DFT results

TaVCN (P4/mmm)
functional: DFT-r2SCAN
density of states N(E) averaged over approximately E_F ± 0.2 eV: 0.534 states/eV per atom
Fermi velocity averaged over the Fermi surface: 5.323 10⁵ m/s

tetragonal AlGa2P3 (I-4m2, #119), +3% biaxial strain in the (001) plane, other dimensions held
functional: mBJ
electron effective mass m*: 0.38 mₑ

rhombohedral SrFe2HfO6 (R3, #146)
functional: mBJ
remark: doubtful
hole effective mass m_h* harmonically averaged over directions: 3.041 mₑ

ZrSiO4 (Cmmm)
functional: PET-MAD-S 1.6 (machine-learned potential)
lowest optical phonon frequency at Γ (imaginary shown as negative): 146.4 1/cm

orthorhombic TiSi2O6 (C222, #21)
functional: HSEsol
calculated electronic band gap: 5.84 eV

trigonal GaAlAs2 (P3m1, #156), at 0.5 GPa
functional: PBE0@PBE
calculated electronic band gap: 2.25 eV

Si (Pm-3m)
functional: DFT (LDA)
density of states N(E) averaged over approximately E_F ± 0.2 eV: 0.423 states/eV per atom
Fermi velocity averaged over the Fermi surface: 13.16 10⁵ m/s

rhombohedral GaAl3O6 (R3, #146)
functional: DFT-PBEsol
static relative permittivity: 11.3

rhombohedral Ge7Si3 (R3m, #160), +4.5% uniaxial strain along [0001]
functional: DFT-PBE
V/N: 23.6 A^3/atom

trigonal ScGe2SbTe5 (P3m1, #156)
functional: rev-vdW-DF2
calculated minimum direct band gap: 0.430 eV

Pd2LiBi (Fm-3m)
functional: DFT-PBEsol
lowest optical phonon frequency at Γ (imaginary shown as negative): 92.91 1/cm

rhombohedral SnSTe (R3m, #160)
functional: PBE+D3(BJ)
E_f: -0.11 eV/atom

monoclinic Mo2S3Se (C2/m, #12), -0.8% biaxial strain in the (100) plane
functional: GFN1-xTB (tight binding)
electron effective mass m*: 1.11 mₑ

Hg3AsSe4I, two-dimensional crystal
functional: HSE06@PBE
calculated electronic band gap: 2.72 eV

tetragonal HfMoN2 (P4/nmm, #129)
functional: MACE-MPA-0 (machine-learned potential)
E_f: -1.05 eV/atom

BC8 elemental tin
functional: LAK
density of states N(E) averaged over approximately E_F ± 0.2 eV: 0.224 states/eV per atom
energy difference ΔE relative to the diamond-type (A4) structure: 142.4 meV per atom

orthorhombic SnSi2Ge3 (Imm2, #44), -2% uniaxial strain along [010]
functional: DFT-HSE06
calculated electronic band gap: 0.84 eV

SnSi6C7 (R3m), at 8 GPa
functional: GFN1-xTB (tight binding)
electron effective mass m*: 0.75 mₑ

alpha-Fe2O3 (R-3c)
functional: LDA+U
remark: doubtful: the run may have ended in a false, metastable or unconverged electronic or spin state
calculated minimum direct band gap: 1.930 eV
expt.: smallest direct gap = 2.58 eV (corundum, photoelectrochemical spectral response)

rhombohedral Al2PAs (R3m, #160), -1% uniaxial strain along [1-100]
functional: GW (G₀W₀@PBE)
calculated minimum direct band gap: 2.921 eV

rhombohedral AlVGe2 (R3m, #160), at 5 GPa
functional: DFT-PBEsol
Fermi velocity averaged over the Fermi surface: 2.346 10⁵ m/s

rhombohedral Co4GeSi3 (R3, #146), +1% biaxial strain in the (0001) plane
functional: DFT-PBEsol
V/N: 11.0 A^3/atom

monoclinic GeZrO4 (Pc, #7)
functional: PBE+U
remark: doubtful
hole effective mass m_h* harmonically averaged over directions: 3.323 mₑ

Cd4CoSe5 (R3m), at 2 GPa
functional: DFT (LDA)
net magnetic moment μ: 0.25 μ_B/atom

TiMo3S8 (P-6m2), -3% biaxial strain in the (0001) plane
functional: r2SCAN+D3(BJ)
V/N: 17.2 A^3/atom

hexagonal TiWAlC (P-6m2, #187), P-6m2 order with 0% unlike pairs
functional: PET-MAD-S 1.6 (machine-learned potential)
V/N: 13.6 A^3/atom

Al2Rh (P4/mmm), +4.5% shear strain between [100] and [001]
functional: DFT-PBE
density of states N(E) averaged over approximately E_F ± 0.2 eV: 0.420 states/eV per atom
Fermi velocity averaged over the Fermi surface: 7.119 10⁵ m/s
energy relative to the unstrained structure: 5.859 meV per atom
stress in shear: 2.545 GPa

trigonal In3Ga2AlP6 (P3m1, #156), -1.2% biaxial strain in the (0001) plane
functional: DFT-PBEsol
calculated electronic band gap: 0.79 eV

cubic manganese disulphide (Pa-3, #205)
functional: DFT-r2SCAN
highest spin magnetic moment among all atomic sites: 1.164 Bohr magnetons
expt.: MnS2 (pyrite, Pa-3): ordered moment = 5 μB (for Mn)

Cu4S2SeTe (R3m)
functional: DFT-PBE
V/N: 20.2 A^3/atom

WMoSe4, two-dimensional crystal, +1.6% biaxial strain in its plane
functional: HSE06@PBE
calculated minimum direct band gap: 1.840 eV

c-boron nitride
functional: r2SCAN+D3(BJ)
electron effective mass m*: 0.37 mₑ